Simulation summary

compound, case, functional, remark, result
SiH2Cl adsorbed on Si-terminated C49-TiSi2(021) (axes a < c < b), -, rev-vdW-DF2, this method missed its lab check, formation energy w.r.t. SiH₄(g) + HCl(g) + H₂(g) -1.74 eV
Ru(tmm)(CO) adsorbed on Ru(10-15), tmm: trimethylenemethane, rev-vdW-DF2, this method missed its lab check, "reaction energy to form it from solid ruthenium and gaseous CH₄, H₂O and H₂ 2.95 eV"
Al(N(CH₃)₃)* on Al/Sc-terminated Al₃Sc(111), -, rev-vdW-DF2, this method missed its lab check, "reaction energy to form it from solid aluminum and gaseous CH₄, NH₃ and H₂ 1.62 eV"
Ir(CH2CHCH2) adsorbed on Si-terminated IrSi(011) (axes b < a < c), -, optB88-vdW//rev-vdW-DF2, the same calculation in rev-vdW-DF2 missed its lab check, "formation energy (reference species: Ir(s), CH₄(g), H₂(g)) 2.36 eV"
N on O's site in amorphous InGaZnO4, "at an O site originally bonded to Ga at 1.88 Å, Zn at 2.06 Å, Ga at 2.15 Å, In at 2.18 Å, Fermi level at the conduction band minimum, against ½N2 and ½O2", HSE06, "a learned potential made the glass; not checked against measurements, and a related check on crystals missed; one site in one model; may include the glass's own relaxation", E^f (q = -1) 3.57 eV
Mo(NH₃)Br bound to the (001) face of β-Mo₂N terminated by both molybdenum and nitrogen, -, RPBE//rev-vdW-DF2, the same calculation in rev-vdW-DF2 missed its lab check, "reaction energy to form it from solid molybdenum and gaseous HBr, NH₃ and H₂ -0.77 eV"
Ir(C2H4) adsorbed on Ir(211), -, RPBE//rev-vdW-DF2, the same calculation in rev-vdW-DF2 missed its lab check, "formation energy (reference species: Ir(s), CH₄(g), H₂(g)) 1.35 eV"
Cl dopant at the O site of amorphous In-Zn-O with cation ratio In:Zn = 1:2, "O site, original bond lengths 1.88 Å (Zn), 2.03 Å (In), 2.05 Å (In), Fermi energy at the CBM, relative to ½Cl₂ and ½O₂", r2SCAN, a learned potential made the glass; not checked against measurements; one site in one model; includes a lasting rearrangement of the glass, E^f (q = +1) 1.18 eV
CHCN adsorbed on Ni(111), -, rev-vdW-DF2, this method missed its lab check, formation energy w.r.t. CH₄(g) + NH₃(g) + H₂(g) 3.38 eV
atomic H adsorbed on Al-terminated θ-CuAl2(001) precovered with 13.7 O per nm², lateral cell area: 1.46 nm², r2SCAN+rVV10//rev-vdW-DF2, the same calculation in rev-vdW-DF2 missed its lab check on clean surfaces; the surface itself rearranges; the layer rearranges into a lower form than its reference; the layer has a lower arrangement that the search missed; may include a further rebuilding of the surface, formation energy with H₂(g) as the reference state -0.34 eV; shift in adsorption energy vs. the clean surface (positive if weaker) -0.27 eV
interstitial F in amorphous In-Ga-Zn-O with an In:Ga:Zn atomic ratio of 3:1:1, "site where it relaxes to a fluoride ion in the -1 charge state, F coordinated to Ga (2.13 Å) and In (2.13 Å), Fermi level at the CBM, relative to ½F₂", r2SCAN, a learned potential made the glass; not checked against measurements; one site in one model, E^f (q = -1) -2.46 eV
one F atom replacing one O atom in amorphous In-Ga-Zn oxide (In:Ga:Zn atomic ratio 1:3:2), "O site originally coordinated by two Ga (1.82, 1.83 Å) and one Zn (1.99 Å), Fermi level at the CBM, referenced to ½F₂ and ½O₂", DD-PBE0, "a learned potential made the glass; not checked against measurements; one site in one model; the ion has left its site, so it's more like an interstitial near a neutral vacancy", E^f (q = -1) 0.10 eV
interstitial O in amorphous In-Ga-Zn-O with an In:Ga:Zn atomic ratio of 1:4:1, "at a site where it rests at charge 0 as a peroxide ion, with O bonded to Ga at 1.84 Å, Zn at 2.04 Å, and O bonded to In at 2.22 Å, Ga at 2.28 Å, Fermi level at the conduction band minimum, against ½O2", HSE06, "a learned potential made the glass; not checked against measurements, and a related check on crystals missed; one site in one model; includes a lasting rearrangement of the glass", E^f (q = 0) 1.14 eV; E^f (q = -2) -2.00 eV
CCHCHC(CH)CHC adsorbed on Rh(111), -, r2SCAN+rVV10//rev-vdW-DF2, the same calculation in rev-vdW-DF2 missed its lab check; the slab's lower magnetic state isn't used, energy of formation from CH₄(g) and H₂(g) 7.66 eV
"self-trapped holes (peroxide, charge state +2) in amorphous In-Ga-O (In:Ga = 1:1)", "residing within a few Å of oxygen at the upper edge of the valence band, initially bound to indium at 2.04, 2.10 and 2.11 Å, E_F at the bottom of the conduction band, relative to the film without defects", r2SCAN, "a learned potential made the glass; not checked against measurements, and a related check on crystals missed; one site in one model", E^f (q = +2) 2.79 eV
CHOH adsorbed on Pt(111), -, optB88-vdW//rev-vdW-DF2, the same calculation in rev-vdW-DF2 missed its lab check, formation energy w.r.t. CH₄(g) + H₂O(g) + H₂(g) 1.00 eV